Calculated properties

Pd₂NiPtGe₄ (No. 6), -0.8% (001) biaxial strain | SevenNet-0 (machine-learned potential) | volume 15.8 Å³ per atom
rock-salt TaC, (001) biaxial strain, ε∥ = -2.4%, ε⊥ = 0 | PET-OMAD-S (machine-learned potential) | lowest optical phonon at the zone centre (negative if imaginary) 552.1 cm⁻¹
HgGeMgO3 (Pmm2), at 12 GPa | SCAN (remark: doubtful) | density of states within about 0.4 eV of the Fermi level 0.053 states/eV per atom
ScVAs₂ (No. 166), -0.8% (0001) biaxial strain | GGA-PBE | net magnetic moment 0.42 μB per atom
GaAl₂As₃ (No. 119) | GFN1-xTB (tight binding) | volume 22.4 Å³ per atom
FeCo₂Pt (No. 8) | SevenNet-l3i5 (machine-learned potential) | shear modulus (Hill average) 61.57 GPa | Young's modulus (Hill average) 167.0 GPa
InTe, free-standing 2D crystal | DFT-LDA | electron affinity 3.82 eV
ScZnAlO₄ (No. 160) | r2SCAN meta-GGA | volume 10.8 Å³ per atom
K2BiAsSnS6 (P3), +1% biaxial strain in the (0001) plane | r2SCAN meta-GGA | volume 27.5 Å³ per atom
FeCo₇ (No. 187), +1.6% (0001) biaxial strain | GGA-PBEsol | volume 10.7 Å³ per atom
AlB2-type LuSi₂, +1% (0001) biaxial strain | MACE-MPA-0 (machine-learned potential) | lowest optical phonon at the zone centre (negative if imaginary) 143.6 cm⁻¹
Nb₂FeCo₃ (No. 194) | GGA-PBEsol | net magnetic moment 0.36 μB per atom
ScIn2AlO6 (R3), +1% uniaxial strain along [1-100] | GGA-PBEsol (remark: doubtful: the differences between the cells may be largely numerical noise or rounding) | hole mass (harmonic mean over directions) 2.663 m_e
Bi2Te2S, sheet, +3.6% uniaxial strain along a shortest lattice vector | GGA-PBE | electron affinity 4.78 eV
ordered Sb₂S₀.₅Te₂.₅ (No. 6) | PBEsol+D3 | formation energy -0.16 eV per atom
LaYAl₂O₆ (No. 155) | GGA-PBE | lattice constant a 5.364 Å | lattice constant c 13.01 Å | density 5.807 g/cm³ | mean distance to the nearest neighbour 2.003 Å | shortest distance from La to its first shell of neighbours 2.409 Å | longest distance from La to its first shell of neighbours 2.409 Å